Calculations on a Ga atom (bonded to 4 O; to 5 O without the defect; 2.43 Å from the defect) at an O vacancy holding one H (charge +1; as H on metal; the missing O was bonded to 1 In and 3 Ga; nearest metals Ga at 2.0 Å, Ga at 2.3 Å, Ga at 2.4 Å, In at 2.5 Å and Ga at 3.7 Å) in amorphous InGaZnO4 with DFT (r2SCAN) (remark: not checked against measurements; a learned potential made the glass; without the cell's charged background, about 0.2 eV higher per unit of positive charge; with the core hole its sign may differ) yield a ΔE_B(Ga 1s, initial state) with respect to the pristine-film Ga average of 0.33 eV and a Ga 1s BE shift (initial state only, same atom, defective minus pristine) of 0.25 eV.